crystal, symmetry, observed, method, result
Ba2ZrSe2S2, I4/mmm, -, r2SCAN, calculated minimum direct band gap 0.96 eV
monoclinic Bi2Ti2O7 (bismuth pyrotitanate), Cc, "Bi2Ti2O7 (pyrochlore, Fd-3m): band gap 2.8 eV (approximate)", HSE06, calculated minimum direct band gap 4.01 eV; bandgap calculated with spin–orbit coupling (SOC) 3.44 eV